Formula & Space group & Case & Theory & Remark & Result & measured \\
\hline
lithium scandium sulfide (Li$_{5}$ScS$_{4}$) & #17 & non-spin-polarized & r²SCAN & - & theoretical bandgap energy 3.21 eV & - \\
niobium vanadium selenide (NbVSe$_{4}$) & #10 & double counting: fixed, kelvin: 600 & PBEsol+DMFT at 600 K with a fixed double counting, paramagnetic & - & energy gap from paramagnetic DMFT 0.0 eV; DMFT mass renormalization 2.0; DMFT Sommerfeld coefficient C$_{el}$/T per formula unit 26.1 mJ/(mol K²); maximum persistent local magnetic moment along one axis in the paramagnetic state (DMFT) 1.2 μ_B; largest DMFT instantaneous on-site magnetic moment (z component) 2.11 μ_B & - \\
rubidium cobalt fluoride (RbCo$_{2}$F$_{7}$) & #127 & - & r²SCAN & - & ΔE$_{f}$ -2.36 eV/atom & - \\
ZrNbAl4 & F-43m & - & r²SCAN & - & calculated density 4.86 g/cm³; energy relative to competing phases 55 meV per atom; cohesive energy (E$_{coh}$) 4.89 eV/atom; DOS at E$_{F}$ 0.34 per eV per atom & - \\
Mn3YLa2P3O3 & Cmme & - & r²SCAN & - & largest site-resolved magnetic moment 3.69 μ_B; magnetization 0.00 T; energy advantage of parallel spin alignment over the best alternative arrangement -522 meV per magnetic atom & - \\
silver cadmium oxide (Ag$_{6}$CdO$_{8}$) & #225 & - & r²SCAN & - & ΔE$_{f}$ -0.28 eV/atom & - \\
Bi$_{3}$ThO$_{4}$F$_{5}$ & #85 & - & r²SCAN & - & ΔE$_{f}$ -2.64 eV/atom & - \\
KScP$_{2}$O$_{7}$ & #149 & - & r²SCAN & - & static k value 7.4 & - \\
barium chromium nitride (Ba$_{2}$Cr$_{2}$N$_{5}$) & #199 & - & r²SCAN & - & largest site-resolved magnetic moment 0.40 μ_B; magnetization 0.08 T; magnitude of the spin polarization at the Fermi level 100 %; energy advantage of parallel spin alignment over the best alternative arrangement 28 meV per magnetic atom & - \\
Hg$_{2}$TeBr$_{3}$ & #12 & - & r²SCAN+rVV10 & - & cell volume per atom 32.1 Å3/atom & - \\
LiAlSi$_{2}$N$_{4}$ & #7 & - & HSE & - & theoretical direct band gap 6.34 eV; calculated density 3.14 g/cm³; energy relative to competing phases 1 meV per atom & - \\
spinel AgIn$_{5}$S$_{8}$ & - & - & HSE & - & theoretical bandgap energy 0.95 eV & AgIn5S8 (cubic spinel, Fd-3m): band gap = 1.8 eV (300 K, direct) \\
K-Cd-Bi compound KCd$_{4}$Bi$_{3}$ & #166 & - & r²SCAN & - & bulk modulus B$_{0}$ 26 GPa & - \\
LiSr2Ni3 & P63/mmc & no spin & r²SCAN & - & ΔE$_{f}$ 0.01 eV/atom & - \\
iron nickel nitride (Fe$_{2}$Ni$_{6}$N) & #225 & - & GGA-PBEsol & the magnetic order is undecided & net magnetization 1.02 μ_B/atom & - \\
manganese cobalt germanide (Mn$_{2}$CoGe$_{2}$) & #62 & - & r²SCAN & - & largest site-resolved magnetic moment 3.42 μ_B; magnetization 1.26 T; magnitude of the spin polarization at the Fermi level 27 %; energy advantage of parallel spin alignment over the best alternative arrangement 53 meV per magnetic atom & - \\
stannite-type SnHgCu2Te4 & - & - & r²SCAN & - & ΔE$_{f}$ -0.19 eV/atom & - \\
sodium cerium sulfide (NaCeS$_{2}$) & #166 & - & GGA-PBE & - & calculated density 3.77 g/cm³; energy relative to competing phases -74 meV per atom; cohesive energy (E$_{coh}$) 4.66 eV/atom & - \\
chalcopyrite CuBS$_{2}$ & - & - & r²SCANh & - & net magnetization 0.00 μ_B/atom & - \\
europium magnesium fluoride (EuMgF$_{4}$) & #36 & - & r²SCAN+rVV10 & - & cell volume per atom 13.1 Å3/atom & - \\
Rb5Ni2Au3O10 & P1 & - & r²SCAN+U & - & calculated density 4.92 g/cm³; energy relative to competing phases 42 meV per atom & - \\
Ba3CaMn3O9 & P-6m2 & - & PBE+U & - & ΔE$_{f}$ -2.50 eV/atom & - \\
LiGaSi$_{2}$O$_{6}$ & #9 & - & r²SCAN & - & theoretical direct band gap 5.08 eV & - \\
KAgMnO3 & P21/m & - & r²SCAN+U & - & calculated density 4.42 g/cm³ & - \\